formula  space group  method  bulk modulus [GPa]
CrWN2  Cmcm  r²SCAN  264
YZn2  Imma  r²SCAN  73